Computed values

Q: What does GGA-PBEsol give for the band of the Si-O stretch of O bonded to Hf and Si (the lower in wavenumber of 2 such; one mode per cell) at the reacting site after the step O-H* + O-Hf(OH)3* → (O)2Hf(OH)2* + H2O (earlier: HfCl4 binds at O-H and loses Cl as HCl, then H2O replaces the grafted group's Cl with OH, releasing HCl (three times)) on a-SiO2 with 4.1 surface OH sites per nm² (1.5 nm² cell) (remark: not checked against measurements; one small patch, and a learned potential made the glass; the product may have lower forms; rough, from few k-points)?
A: The infrared intensity (per cell, summed over both in-plane directions) is 600 km/mol.

Q: What does r²SCAN+rVV10 give for the band of the bend of SiH bonded to two Cl and N (mixed with the bend of NH bonded to two Si; the higher in wavenumber of 2 such; one mode per cell) at the reacting site after the step N-H* + SiHCl3 → N-SiHCl2* + HCl on β-Si3N4(0001) (NH2: 6.0 nm⁻², NH: 6.0 nm⁻²) (1.5 nm² cell) (remark: not checked against measurements; the product may have lower forms)?
A: The infrared intensity (per cell, field normal to the surface) is 27 km/mol.